Compound & Case & Functional & Remark & C 1s core-level shift with respect to C bound to 3 H and N in gas-phase Hf(NMe2)4 [eV] \\
\hline
OH-terminated α-cristobalite SiO2(101) bearing 4.9 single Si–OH groups per square nanometer & C atom (in C6H20HfN3O3Zr; bonded to 3 H and N; one of 6 alike) of the adsorbed product of the step Zr-O-H* + Hf(NMe2)4 → Zr-O-Hf(NMe2)3* + HNMe2 (earlier: ZrCl4 binds at O-H and loses Cl as HCl, then H2O replaces the grafted group's Cl with OH, releasing HCl (three times)), surface coverage 0.61 nm⁻² & HSE06 ΔSCF on r2SCAN+rVV10 geometries & not checked against measurements; the product may have lower forms & -0.24 \\